CaPbZnWO6 (Pc, no. 7) by r²SCAN+rVV10 -> magnetic moment 0.00 μB/atom
RbNaLi6Si8O20 (C2/m, no. 12) by r²SCAN+rVV10 -> magnetic moment 0.00 μB/atom
ordered Hf0.25Ti0.75C (Pm-3m, no. 221) by r²SCAN+rVV10 -> magnetic moment 0.00 μB/atom
ZrMo3Co3NiSi4 (P1) by r²SCAN -> magnetic moment 0.00 μB/atom